Computed values

r2SCAN gives MoCr8 (space group I4/mmm) a volume per atom of 11.8 Å^3/atom.

HSE06 predicts that Pd$_3$Ni$_3$Ag$_2$AuSn$_6$ (space group R3) (+1% biaxial strain in the (10-10) plane) has a volume per atom of 18.2 Å^3/atom.